{"compound": "monoclinic HfSn3O8", "space_group": "Pm", "method": "DFT (PBE)", "volume per atom [Å³ per atom]": 18.8}
{"compound": "PrPtGa3", "space_group": "I-4m2", "method": "DFT (PBEsol)", "volume per atom [Å³ per atom]": 18.4}
{"compound": "rock-salt ScS", "space_group": "Fm-3m", "system": "-1.5% biaxial strain in the (110) plane", "method": "PET-OMAD-S (machine-learned potential)", "lowest q = 0 optical phonon frequency ν_opt (minus sign if imaginary) [cm⁻¹]": 333.2}
{"compound": "monoclinic ordered Hg0.2Zn0.8S0.6Se0.4", "space_group": "Cm", "system": "-1% equibiaxial strain in (0001)", "method": "DFT (PBEsol)", "lattice constant a [Å]": 6.714, "b [Å]": 3.876, "cell parameter along the c axis [Å]": 16.53, "volumetric mass density [g/cc]": 5.580, "nearest-neighbor distance averaged over all atoms [Å]": 2.364, "min. Zn–1NN distance [Å]": 2.309}